Calculated properties

clean Ir(111), ordered monolayer of the thiol C6H5F9S (R-SH → RS* + ½ H2, R = 1H,1H,2H,2H-perfluorohexyl), grafting density 2.24 molecules/nm², 1 per simulation cell
functional: r²SCAN+rVV10 on rev-vdW-DF2 geometries
remark: not checked against measurements
work function of the bare surface: 5.64 eV